First-principles data

With HSE06 on r2SCAN geometries, we obtain for a Ga atom (neighbours O at 1.98, 2.01, 2.03, 2.07 and 2.32 Å; H at 1.59 Å; nearest metal In at 3.20 Å; 1.59 Å from the defect) at interstitial H (charge -1; as H on metal; nearest metals Ga at 1.6 Å, Ga at 2.9 Å, In at 3.0 Å, Zn at 3.5 Å and Ga at 3.5 Å) in amorphous In-Ga-Zn oxide (In:Ga:Zn = 3:2:1) (remark: such values missed their lab check; a learned potential made the glass; usually not the lowest form at this charge; the sign means little, as η is near 1) a NQCC C_Q for Ga-71 of -30.3 MHz and an EFG asymmetry parameter η of 0.95.
With HSE06 on r2SCAN geometries, we obtain for a Ga atom (bonded to 4 O; 3.65 Å from the defect) at an O vacancy with one H 2.5 Å away (charge -1; as H on metal; the missing O was bonded to 2 Ga and 2 Zn; the metals nearest to the vacant site are Zn at 1.6 Å, Ga at 2.1 Å, Ga at 2.2 Å, Zn at 2.4 Å and Ga at 3.6 Å) in amorphous ternary oxide containing gallium and zinc in a mole ratio of 2 to 1 (remark: such values missed their lab check; a learned potential made the glass; metals trap two of the electrons) a NQCC C_Q for Ga-71 of -11.3 MHz.
With LAK on r2SCAN geometries, we obtain for a Ga atom (bonded to 4 O; to 5 O without the defect; 3.18 Å from the defect) at an O vacancy holding one H (charge -1; as H on metal; the missing O was bonded to 1 In and 2 Ga; nearest metals In at 1.7 Å, Ga at 1.9 Å, Ga at 2.4 Å, In at 3.2 Å and Ga at 3.4 Å) in amorphous ternary oxide containing indium and gallium in a mole ratio of 2 to 1 (remark: such values missed their lab check; a learned potential made the glass; it may ionize in a larger cell; metals trap two of the electrons, and in HSE06 such forms are almost never as stable as charge +1; the sign means little, as η is near 1) a NQCC C_Q for Ga-71 of -19.0 MHz.
Calculations on a Ga atom (with a share of the trapped electrons; neighbours O at 1.87, 1.88 and 1.90 Å; nearest metal In at 2.51 Å; 2.92 Å from the defect) at an O vacancy holding one H (charge -1; as H on metal; the missing O was bonded to 3 Ga; nearest metals Ga at 1.6 Å, Ga at 2.1 Å, Ga at 2.9 Å, In at 3.1 Å and In at 3.4 Å) in amorphous ternary oxide containing indium and gallium in a mole ratio of 1 to 2 with r2SCAN (remark: such values missed their lab check; a learned potential made the glass; metals trap two of the electrons, and in HSE06 such forms are almost never as stable as charge +1; includes a lasting rearrangement of the glass; the sign means little, as η is near 1) yield a NQCC C_Q for Ga-71 of 14.6 MHz and an EFG asymmetry parameter η of 0.98.
Calculations on a Ga atom (bonded to 4 O at 1.84 to 1.90 Å) (the higher in coupling of 2 such) in Ga2O3 (amorphous) (pristine structure from quench run 7) with HSE06 on r2SCAN geometries (remark: such values missed their lab check; a learned potential made the glass) yield a NQCC C_Q for Ga-71 of 13.9 MHz.
Calculations on a Ga atom (bonded to 5 O; to 4 O without the defect; 2.68 Å from the defect) at an O vacancy (charge +2; the missing O was bonded to 1 Ga and 2 Zn; nearest metals Zn at 1.9 Å, Ga at 2.4 Å, Zn at 2.4 Å, Ga at 2.7 Å and Zn at 2.8 Å) in amorphous ternary oxide containing gallium and zinc in a mole ratio of 1 to 1 with LAK on r2SCAN geometries (remark: such values missed their lab check; a learned potential made the glass) yield a NQCC C_Q for Ga-71 of -13.6 MHz.
Calculations on a Ga atom (bonded to 5 O at 1.83 to 2.08 Å) in amorphous mixed oxide of indium, gallium and zinc in the atomic proportions 2:3:1 (pristine structure from quench run 6) with r2SCAN (remark: such values missed their lab check; a learned potential made the glass) yield a NQCC C_Q for Ga-71 of -26.3 MHz and an EFG asymmetry parameter η of 0.32.
Calculations on a Ga atom (bonded to 5 O; 3.94 Å from the defect) at an O vacancy holding one H (charge -1; as H on metal; the missing O was bonded to 2 Ga and 1 Zn; nearest metals Zn at 1.6 Å, Ga at 1.7 Å, Ga at 1.9 Å, Ga at 3.2 Å and Ga at 3.2 Å) in amorphous mixed oxide of indium, gallium and zinc in the atomic proportions 1:4:1 with LAK on r2SCAN geometries (remark: such values missed their lab check; a learned potential made the glass; metals trap two of the electrons, and in HSE06 such forms are almost never as stable as charge +1) yield a NQCC C_Q for Ga-71 of 9.9 MHz.